Calculated properties

- Ti₂Te (I4/mmm), (100) facet, 8.7 Å film: r²SCAN+SOC work function 3.61 eV
- NiAu2Zn2 (C2/m), (001) surface, 10.6 Å film: r2SCAN surface energy 0.84 J/m²